the reaction Co(CO)(NO)* → Co(NO)* + CO* on Co/Si-terminated CoSi(100) by harmonic transition-state theory on optB88-vdW//rev-vdW-DF2 (remark: the same calculation in rev-vdW-DF2 missed its lab check on barriers) -> log10 of the forward rate constant in s⁻¹ (200 °C) 9.2, log10 of the forward rate constant in s⁻¹ (300 °C) 9.9, log10 of the forward rate constant in s⁻¹ (400 °C) 10.4, log10 of the backward rate constant in s⁻¹ (300 °C, per site at unit coverages) 10.8
tetragonal (P42/nmc) ZrO2 with C on 6.25% of the cation sites, stress-free, one quasi-random Zr30C2O64 cell by HSE06 (remark: not checked against measurements; the tetragonal cell is distorted, and is tetragonal only on average) -> shortest edge of the pseudocubic cell 5.099 Å, middle edge of the pseudocubic cell 5.103 Å, longest edge of the pseudocubic cell 5.199 Å